Compound, Symmetry, Case, Theory, Remark, Result
Ba1 O6 W2, C2/m, "Cs_{Ba} defect, on 1 of 4 sublattice sites", r2SCAN-L, doubtful: it includes the strain energy of another functional's geometry, substitution energy 4.4 eV
MgHfPd2, Fm-3m, "Ti substituting for Hf, 1 in 8", DFT (r2SCAN), -, lattice constant a 6.454 Å; mean distance from the doped site to its 8 nearest neighbours 2.749 Å; change in volume per atom -0.962 %
B1 Ni6 Si2, P31m, "Ge_{Si} defect, on 1 of 6 sublattice sites", PET-OMat-S (machine-learned potential), -, substitution energy 0.8 eV
Ag6 Mg1 Y1, C2/m, "V_{Ag} (q = 0) defect (next to 8 Ag, 1 Mg and 3 Y), 32-atom supercell", DFT (r2SCAN), -, mean outward shift of the defect site's first shell of neighbours -0.013 Å; largest shift of a host atom 0.217 Å
Cu2 Na2 P1 Rb2 Sb1, Pm, -, DFT (PBEsol), -, shear modulus (Hill average) 10.15 GPa; Young's modulus (Hill average) 26.91 GPa; highest zone-centre vibration of the computed cell 362.3 cm⁻¹; Poisson's ratio (Hill average) 0.325; longitudinal speed of sound in a polycrystal 3.146 km/s; transverse speed of sound in a polycrystal 1.601 km/s
NiPd7Cu2, Amm2, -, hybrid DFT (HSE06), doubtful, formation energy -0.2 eV per atom
Ti2Ta5, I4/mmm, "neutral Ta vacancy (next to 13 Ta and 1 Ti), 35-atom cell", DFT (r2SCAN), -, mean outward shift of the defect site's first shell of neighbours -0.062 Å; largest shift of a host atom 0.275 Å
MoGaO3, C2/c, "(001) surface, 7.8 Å film", N12, not the ground state, largest spin moment on one atom 2.250 μB
C6 Hf4 Ta1 V1, P1, "Vac_{Hf} (q = 0) defect (site 2 of 4), 36-atom supercell", HISS, -, density of states within about 0.4 eV of the Fermi level 0.141 states/eV per atom
Ag1 Mg2 Y3(110) surface, P4/mmm, 5.2 Å thick layer, DFT (r2SCAN), doubtful, density of states within about 0.2 eV of the Fermi level 1.351 states/eV per atom
Ge1 Te1, -, "Se_{Te} defect in a sheet, doped with 6.25% selenium", hybrid DFT (HSE06), -, calculated widest gap near the Fermi level 2.414 eV; calculated gap between filled and empty levels 2.414 eV
Mo1 Nb1 S8 Ta1 Zr1, Pmm2, -, SCAN+rVV10, doubtful, volume 20 Å³ per atom